First-principles data

Within TASK, HgZn2Te3 (C2, #5) is found to have an electron effective mass of 0.21 m_e. Within MACE-MPA-0 (machine-learned potential), LaTiAs2 (R-3m, #166) (remark: without LO-TO splitting) is found to have a highest zone-center phonon of 208 cm-1. FrScO2 (I-42d, #122) was studied in AM05, where its hole mass (harmonic mean over directions) equals 1.645 m_e. LuAl (Pm-3m, #221) (-0.8% uniaxial strain along [001]) was studied in SevenNet-l3i5 (machine-learned potential), where its lowest optical phonon at the zone centre (negative if imaginary) equals 234.3 cm⁻¹. PbTe3 (P4/mmm, #123) was studied in SCAN, where its volume equals 32.9 Å³/atom. Within GLLB-SC, RbLiS (P4/nmm) is found to have an electron effective mass of 0.38 m_e. In4BiSb3 (P-43m, #215) (+2.4% uniaxial strain along [001], other dimensions held) was studied in HSE, where its computed band gap equals 0.00 eV. Within PET-OMat-S (machine-learned potential), InGa2AlAs4 (Amm2, #38) (-1% uniaxial strain along [100]) (remark: without LO-TO splitting) is found to have a highest zone-center phonon of 336 cm-1. InAl2Te3 (C2/m) was studied in r²SCAN+D3(BJ), where its computed smallest direct gap equals 1.820 eV. Within PET-OMAD-S (machine-learned potential), Ga6P3AsSb2 (P3m1) is found to have a volume of 23.1 Å³/atom. Within rVV10, CaScTiPt2 (I-4m2) (remark: doubtful: it includes the strain energy of another functional's geometry) is found to have a formation energy of -0.87 eV/atom. AuIrO2 (P63/mmc) was studied in LDA+U (remark: doubtful), where its static dielectric constant equals 14.1. Within r²SCAN, Ti2WIn (P4/mmm, #123) (+1% uniaxial strain along [110]) is found to have a lattice constant a of 3.306 Å, a lattice constant c of 6.393 Å, a density of 9.374 g/cm³, a mean distance to the nearest neighbour of 2.774 Å, a shortest distance from In to its first shell of neighbours of 2.925 Å and a longest distance from In to its first shell of neighbours of 3.306 Å. Within r²SCAN+rVV10, Cs2Hg3Zr2S8 (P-1) (remark: doubtful: it includes the strain energy of another functional's geometry) is found to have a formation energy of -1.14 eV/atom. Within r²SCAN+D4, BeZn3S4 (P-4m2, #115) is found to have a hole mass (harmonic mean over directions) of 0.447 m_e. Within HSE, Pb2CdS3 (Immm, #71) is found to have a computed band gap of 1.17 eV.